compound	symmetry	case	method	remark	result
Hf3ZrO8	Amm2	-	PBEsol0	-	theoretical E_gap 6.79 eV
AgAu₂	Immm	biaxial ε∥ = -1.5%, (001) plane	PBEsol	without LO-TO splitting	maximum zone-center phonon frequency (no LO-TO splitting) 150 cm⁻¹